Computed values

HSE gives interstitial H in amorphous InGaZnO4 (cooling rate of 270 × 10¹² K/s) (site average) (remark: a learned potential made the glass; probably too shallow; leaves out levels buried in the valence band, so may be too shallow) a filled H KS level vs. CBM, -1 charge state of -2.01 eV.